Ni(PF3)4/SiH4 thermal ALD of NiSi on Ni/Si-terminated NiSi(010), cell axes ordered b < a < c, doses: 10 Pa for 2 s then 100 Pa for 10 s, with 5 s purges
functional: a mean-field microkinetic model on optB88-vdW//rev-vdW-DF2 (worse than guessing on published processes)
remark: this model missed its lab check; no growth of NiSi; that may be false, as this functional puts deposition too far uphill
net growth per cycle (GPC) of Ni at 100 °C: 0.00 atoms/nm²
net growth per cycle (GPC) of Si at 100 °C: 0.00 atoms/nm²
net growth per cycle (GPC) of Ni at 200 °C: 0.00 atoms/nm²
net growth per cycle (GPC) of Si at 200 °C: 0.00 atoms/nm²
net growth per cycle (GPC) of Ni at 300 °C: 0.00 atoms/nm²
net growth per cycle (GPC) of Si at 300 °C: 0.00 atoms/nm²

thermal ALD of Ni on Ni(111) from Ni(CH2CHCH2)2, then CH3CH2OH, doses: 10 Pa for 2 s then 100 Pa for 10 s, with 5 s purges
functional: a mean-field microkinetic model on optB88-vdW//rev-vdW-DF2 (worse than guessing on published processes)
remark: this model missed its lab check; the model has no sink for the precursor's carbon, so any that stays limits growth; unlimited, CVD-like growth from an endless supply of gas, with solid C favoured
net growth per cycle (GPC) of Ni at 200 °C: 0.17 atoms/nm²
net growth per cycle (GPC) of Ni at 300 °C: 12 atoms/nm²
net growth per cycle (GPC) of Ni at 400 °C: 75 atoms/nm²